Calculated properties

- orthorhombic Mn₃FeIr₄ (space group Pmmm, no. 47): DFT (r2SCAN) V/N 13.5 Å³ per atom
- triclinic AgBi₆O₄(AsO₄)₄ (space group P1̄, no. 2): DFT (r2SCAN) electron effective mass at 11° from the normal to the bc plane 4.3 m_0, electron effective mass at 10° from [011̄] 8.3 m_0, electron effective mass at 11° from [011] 28 m_0
- monoclinic Ir₂Ga (space group C2/m, no. 12): DFT (r2SCAN) plasma frequency ωp 4.89 eV, rms band velocity at the Fermi level 4.80 ×10⁵ m/s, electrical resistivity times electron MFP 10.9 ×10⁻¹⁶ Ω m², minimum plasma energy ħω_p 3.79 eV, largest principal value of ωp 5.76 eV, ρλ product along the best axis 8.50 ×10⁻¹⁶ Ω m²
- Ti6CO2N3 (space group C2/m): DFT (r2SCAN) maximum ρλ over the transport axes 19.4 ×10⁻¹⁶ Ω m²
- SrSc2Si3O10 (space group P21/m): DFT (r2SCAN) VB1–VB2 splitting 0.00 eV
- monoclinic AgSn₂As₃ (space group Cc, no. 9): r²SCAN+rVV10 orbital-resolved DOS at EF for Ag 4d (eV⁻¹ per Ag atom) 0.007, orbital-resolved DOS at EF for Sn 5s (eV⁻¹ per Sn atom) 0.004, orbital-resolved DOS at EF for Sn 5p (eV⁻¹ per Sn atom) 0.005, orbital-resolved DOS at EF for As 4s (eV⁻¹ per As atom) 0.002, orbital-resolved DOS at EF for As 4p (eV⁻¹ per As atom) 0.018
- triclinic C₁₆H₂₄N₆O₈ (space group P1̄, no. 2): r²SCAN+rVV10 energy above the convex hull 155 meV atom⁻¹, cohesive energy of the solid 4.70 eV/atom, ρ 1.58 g/cc
- rhombohedral Rh₄PdPt₂ (space group R3̄m, no. 166): DFT (r2SCAN) closest Rh–Rh contact distance 2.65 Å, closest Pd–Pd contact distance 2.73 Å, closest Pt–Pt contact distance 2.73 Å
- CaMnSe2 (space group R-3m): r²SCAN shifted to the HSE06 gap direct absorption edge (α = 1 μm⁻¹) 3.19 eV, calculated absorption edge offset above Eg 0.38 eV, direct absorption edge (α = 10 μm⁻¹) 3.74 eV, α_direct at λ = 589 nm 0.00 per μm, ideal solar cell efficiency for a 0.5 μm thick absorber with direct absorption only 2.9 %
- triclinic C₁₆H₁₃NO₃ (space group P1̄, no. 2): r²SCAN+rVV10 VB1–VB2 splitting 0.07 eV
- monoclinic LaZrSe₃ (space group C2/m, no. 12): r²SCAN+rVV10 mean atoms-in-molecules (AIM) charge on La 1.74 e, mean atoms-in-molecules (AIM) charge on Zr 1.83 e, mean atoms-in-molecules (AIM) charge on Se -1.19 e
- tetragonal Y₂Au₄ZnIn (space group P4/mmm, no. 123): DFT (r2SCAN) real part of the dielectric constant at a wavelength of 633 nm -17, optical dielectric constant (imaginary part, 633 nm) 11